When an In atom (bonded to 6 O at 2.10 to 2.22 Å) in amorphous indium-zinc oxide (5:1 In:Zn) (defect-free, quenched sample 3) is calculated with r²SCAN with semicore states (remark: such values missed their lab check, which had only other elements; a learned potential made the glass), the ¹¹⁵In nuclear quadrupole coupling constant (C_Q) is -158 MHz.